Calculated properties

α-GaN, (Li_Ga–Mn_Ga) defect complex, Cs-symmetric defect, net charge -1
functional: HSE06 at r2SCAN's lattice
mean Li–N distance (defect Li to 3 N neighbours): 2.008 Å